According to optB88-vdW//r²SCAN+rVV10, the reaction [C5H6O2]H* + Hf(OtBu)4 → [C5H6O2]Hf(OtBu)3* + tBuOH (Hf(OtBu)4 = tetrakis(tert-butoxo)hafnium) at a full inhibitor layer of acetylacetone (enol) (bound by Hacac → C5H7O2* + ½ H2; 2.5 per nm²), less one molecule per cell, on bare ruthenium(0001) (surface cell area 1.57 nm²) (remark: not checked against measurements; the separated products may be too high) has an energy of the separated products relative to the separated reactants of -1.14 eV. At the r²SCAN+rVV10//rev-vdW-DF2 level, transfer of the cyclo-CCHCHCHCH ligand from the Mo adatom of Mo(cyclo-CCHCHCHCH)* to the Mo(110) surface (remark: this method puts whole depositions too far uphill) shows an energy of reaction with all species adsorbed separately of -0.11 eV.